In the lab, WTe2 (Pmn21) shows a formation enthalpy of -38 kJ/mol (single crystal, 298.15 K, fluorine combustion calorimetry). According to r2SCAN+D4, 2H-WTe2 [P63/mmc] has a formation energy from the elements of -0.09 eV per atom.
At the PET-OMAD, harmonic (on a structure that the potential relaxed and DFT didn't) level, rhombohedral Cu3SbS3 [R3m] (element: Cu) shows a lowest zone-center optical phonon frequency (MLIP, imaginary shown as negative) of 59 cm⁻¹, a ML-potential frequency of the top Gamma-point phonon excluding the LO shift of 379 cm⁻¹, a minimum phonon frequency over cell-doubling q-points with a machine-learned interatomic potential (negative values denote imaginary frequencies) of 34 cm⁻¹, a frequency of the most unstable phonon mode with a machine-learned interatomic potential (negative, or 0 if all modes are stable) of 0 cm⁻¹, a highest phonon wavenumber calculated with a machine-learning force field of 392 cm⁻¹ and a first moment of the normalised phonon DOS from a machine-learned potential of 191 cm⁻¹.
At the PBEsol level, Sc3CdC [Pm-3m] (remark: the magnetic order is undecided) shows a net spin moment of 0.16 μB/atom.
At the r2SCAN level, monoclinic Ti2Ba3GeO9 [Cm] shows a static relative permittivity of 160.2.